| Compound | Space group | Theory | Average QTAIM charge of U [e] | Average QTAIM charge of Co [e] | Average QTAIM charge of B [e] |
|---|---|---|---|---|---|
| U3Co7B2 | P63/mmc | r2SCAN | 1.06 | -0.34 | -0.42 |